When NiO (nickel oxide) [R-3m] ([1-100] axis strained uniaxially by +0.75%) is calculated with PBEsol+SOC, the highest spin moment of any atom is 1.262 μB and the largest magnitude of the atomic orbital moment μ_L is 0.122 μB. Measurements on unstrained NiO (NaCl type, rhombohedrally distorted, R-3m) find an ordered moment of 1.8 μB (for Ni).

When Bi2LuLi3 [P-3m1] is calculated with SevenNet-0 (machine-learned potential), the Voigt–Reuss–Hill shear modulus is 16.57 GPa, the E_Hill is 44.08 GPa, the elastic tensor component C11 is 73.75 GPa, the elastic tensor component C12 is 33.32 GPa, the elastic tensor component C13 is 29.42 GPa and the elastic tensor component C33 is 60.37 GPa.

When TeF6 (tellurium hexafluoride) [Im-3m] (at p = 6 GPa) is calculated with MN15-L, the calculated min. direct gap is 6.464 eV.

When V3Ga3Al2 [Pmmm] is calculated with HSE, the Debye temperature (elastic) is 461.4 K.

We ran PBEsol+DMFT on MnGeF4 [R-3m] and found that its maximum long-time d-shell magnetic moment in the paramagnetic phase is 4.930 μB and its largest instantaneous d-electron local moment is 4.937 μB.

When Sc2O [P63mc] is calculated with MS-B86bl, the heat of formation is -1.8 eV atom⁻¹.

We ran rev-vdW-DF2 on ordered W0.5Mo0.5Se0.25Te1.75 [P3m1] ([1-100] axis strained uniaxially by +2%) and found that its directionally averaged hole effective mass (harmonic mean) is 1.353 mₑ, its ΔE vs. the undeformed cell is 3.694 meV/atom and its tension-positive uniaxial stress is 2.408 GPa.

When CoVGe [Pnma] is calculated with HSE (remark: doubtful: the average over energy may be far from the value at the Fermi level itself, and can even change the other way), the average DOS within approximately ±0.4 eV of the Fermi level is 0.312 states/eV per atom.

When C6H11NO2 [P-1] ([010] axis strained uniaxially by +0.5%) is calculated with PET-MAD-S 1.6+D3(BJ) (machine-learned potential) (remark: doubtful: a label or description may not fit the structure that was computed), the tension-positive uniaxial stress is 0.019 GPa.

When FeLaMg2Ba [P4/mmm] is calculated with GGA-PBEsol, the volumetric mass density is 4.630 g cm⁻³, the average nearest-neighbour interatomic distance is 2.750 angstrom, the cell length a is 5.305 angstrom, the c lattice constant is 4.852 angstrom and the average nearest-neighbor distance at the 6-coordinate Fe site is 2.577 angstrom.

When Cd2Ge3O8 [C2/m] ([100] axis strained uniaxially by +1.2%) is calculated with r²SCAN, the ΔE vs. the undeformed cell is 0.682 meV/atom and the tension-positive uniaxial stress is 1.959 GPa.

When Cd2GaBiO6 [R3] is calculated with TPSSh, the average volume per atom is 12 Å³ per atom.

We ran optB88-vdW on Ir7Cu [Fm-3m] and found that its average DOS within approximately ±0.2 eV of the Fermi level is 1.352 states/eV per atom.

When CsH [Pm-3m] (+1% biaxial strain in the (111) plane) is calculated with vdW-DF-C09 (remark: doubtful), the electron band mass is 0.36 mₑ.

We ran r²SCAN+D3(BJ) on C7H10NO5P [P-1] (remark: without LO-TO splitting) and found that its top zone-centre optical mode is 3239 1/cm.

We ran PET-OMat-S+D3(BJ) (machine-learned potential) on ordered Hg0.2Cd0.8S [I-4] (remark: without LO-TO splitting) and found that its top zone-centre optical mode is 290 1/cm.